## monoclinic Eu2MgTaO6 (P21/c, #14)
r2SCAN results
saturation magnetisation μ_0M_s: 1.23 T
spin polarization at the Fermi level: 100 %

## triclinic Cu2V3(P5TeO20)(PO4) (P1, #1)
r2SCAN+U results
saturation magnetisation μ_0M_s: 0.081 T